Calculated properties

an O vacancy with added F near the interface of orthorhombic Hf0.5Zr0.5O2(100) on amorphous SiO2 (0.3 Å into the orthorhombic Hf0.5Zr0.5O2 from interface 1) was studied in HSE (remark: one site in one model; one charge is only metastable; this method missed its lab check), where its trap level Et(+1/0) referenced to EV of orthorhombic Hf₀.₅Zr₀.₅O₂ equals 6.03 eV and its trap level Et(+1/-1) referenced to EV of orthorhombic Hf₀.₅Zr₀.₅O₂ equals 5.80 eV.